| Formula | Symmetry | Functional | Result |
|---|---|---|---|
| La2SSe2 | P-6m2 | DFT (PBE) | C13 12.44 GPa; C33 109.2 GPa; C44 5.72 GPa; VRH Poisson's ratio 0.397; longitudinal acoustic velocity (polycrystalline average) 3.729 km/s; isotropic aggregate V_S 1.539 km/s |
| InLu2N4Sc | I-4m2 | DFT (PBEsol) | C13 110.7 GPa; C33 344.8 GPa; C44 134.4 GPa; VRH Poisson's ratio 0.219; longitudinal acoustic velocity (polycrystalline average) 6.208 km/s; isotropic aggregate V_S 3.723 km/s |
| N2SiZn | P3m1 | DFT (PBEsol) | C13 93.10 GPa; C33 402.1 GPa; C44 73.48 GPa; VRH Poisson's ratio 0.282; longitudinal acoustic velocity (polycrystalline average) 8.036 km/s; isotropic aggregate V_S 4.426 km/s |
| Al2SSe | P-6m2 | PBE+D3(BJ) | C13 9.65 GPa; C33 37.76 GPa; C44 8.94 GPa; VRH Poisson's ratio 0.249 |